Compound	Symmetry	System	Method	Result
alpha-aluminum(III) oxide	R-3c	point defect Nb(Al), charge +1, spin 1/2, about C1 symmetry, nucleus: Al with 6 O at 1.84 to 1.99 Å, 3.54 Å from the atom with the most spin	hybrid DFT (HSE06)	quadrupole coupling eQVzz/h of ²⁷Al -3.37 MHz; field-gradient asymmetry η 0.76; net spin on the atom (in its Voronoi cell) 0.005 electrons; net s spin on the atom (in its PAW sphere) 0.002 electrons; net p spin on the atom (in its PAW sphere) 0.003 electrons; net d spin on the atom (in its PAW sphere) 0.001 electrons
w-aluminium nitride	-	Ge(Al)-Ti(Al) complex, charge -1, spin 1/2, about Cs symmetry, nucleus: Al with 4 N at 1.80 to 1.91 Å, 3.05 Å from the atom with the most spin, mean of 2 alike	r²SCAN on HSE06 geometries	quadrupole coupling eQVzz/h of ²⁷Al -6.22 MHz; net spin on the atom (in its Voronoi cell) 0.002 electrons